With r²SCAN+rVV10, we obtain for FeB-type TiB(001)/tetragonal CdZnTe2(112) [zincblende (110)] a closest atomic contact across the interface of 2.21 Å and an interface dipole potential of -0.465 eV. Calculations on trigonal Co2AlSi2(01-11) deposited on cubic CrN(100) with r²SCAN+rVV10 with HSE06 band edges (remark: this method failed a lab check: a barrier's change between two metals on one substrate) yield an E_c − E_F at the interface of 0.370 eV and an E_F − E_v at the interface of 1.25 eV. Calculations on MoCoP2 [P63/mmc] with r2SCAN meta-GGA yield a K_0 of 220 GPa. Calculations on orthorhombic SrSn(010)/fcc Cu(100), lattice match 3 with r²SCAN+rVV10 yield a work of separation W_sep of 1.45 J m-2, a closest atomic contact across the interface of 2.79 Å and a contact potential difference Φ(SrSn) − Φ(Cu) of -2.57 eV. With r²SCAN+rVV10, we obtain for body-centered cubic Na(110)/tetragonal Nb5Si3(100), lattice match 4 a work of separation W_sep of 1.37 J m-2, a closest atomic contact across the interface of 2.90 Å and a contact potential difference Φ(Na) − Φ(Nb5Si3) of -1.47 eV. Calculations on face-centered cubic Au(110)/hexagonal Ru(10-10), lattice match 3 with r²SCAN+rVV10 yield a work of separation W_sep of 3.30 J m-2, a closest atomic contact across the interface of 2.65 Å and a contact potential difference Φ(Au) − Φ(Ru) of 0.221 eV. With r2SCAN meta-GGA, we obtain for trirutile Ta2VO6 (110) an electron work function of 4.25 eV. Calculations on monoclinic ZrS3(001)/α-GaF3(01-12) with r²SCAN+rVV10 yield a work of separation W_sep of 0.173 J m-2, a closest atomic contact across the interface of 2.93 Å and an interface dipole potential of -0.139 eV. Calculations on cubic RhSi(110) deposited on orthorhombic Ca2SnO4(101), lattice match 2 with r²SCAN+rVV10 with HSE06 band edges (remark: this method failed a lab check: a barrier's change between two metals on one substrate) yield an E_c − E_F at the interface of 1.44 eV and an E_F − E_v at the interface of 3.04 eV. With r²SCAN with HSE06 band edges, we obtain for Sc deposited on Si(111) an E_c − E_F at the interface of 0.184 eV and an E_F − E_v at the interface of 0.935 eV. Experimentally, Sc on Si has a Schottky barrier for electrons of 0.3 eV (lightly doped n-type, diode saturation current). Experimentally, Sc on Si (amorphous, a-Si:H) has a Schottky barrier for holes of 0.97 eV (film, hydrogenated amorphous Si, p-type, no intentional insulating layer, dark I-V). Calculations on In0.5Ga0.5P/In0.8125Al0.1875P on GaAs(001) with HSE06 + spin-orbit coupling yield a conduction band step from In0.5Ga0.5P to In0.8125Al0.1875P of -0.0619 eV, a valence band step from In0.8125Al0.1875P to In0.5Ga0.5P of -0.00467 eV, a calculated E_g(In0.5Ga0.5P) of 1.94 eV and a calculated E_g(In0.8125Al0.1875P) of 1.87 eV. With r²SCAN+rVV10 with HSE06 band edges, we obtain for orthorhombic PtO2(100) on top of orthorhombic YCrO3(001), lattice match 2 a valence band step from YCrO3 to PtO2 of 0.658 eV and a conduction band step from YCrO3 to PtO2 of -1.66 eV. With r²SCAN+rVV10, we obtain for CuZn(110)/Al-ended V2AlC(0001) a work of separation W_sep of 2.80 J m-2, a W_adh (upper limit 2 × metal surface energy) of 2.80 J m-2, a contact angle of 42.7 degrees and an interfacial distance of 2.17 Å. Calculations on I4/mmm WSi2(110) on C2/c LaNbO4(010) with r²SCAN+rVV10 with HSE06 band edges (remark: this method failed a lab check: a barrier's change between two metals on one substrate) yield an E_c − E_F at the interface of 0.647 eV and an E_F − E_v at the interface of 4.61 eV. With r²SCAN+rVV10, we obtain for Pnnm PtO2(110) on I-42m Cu2CdSnTe4(001) a work of separation W_sep of 1.51 J m-2, a closest atomic contact across the interface of 1.94 Å and an interface dipole potential of 2.45 eV. Calculations on antiferroelectric PbZrO3(011) on top of orthorhombic Sr3P4(010) with r²SCAN+rVV10 with HSE06 band edges yield a valence band step from Sr3P4 to PbZrO3 of -2.28 eV and a conduction band step from Sr3P4 to PbZrO3 of -0.244 eV.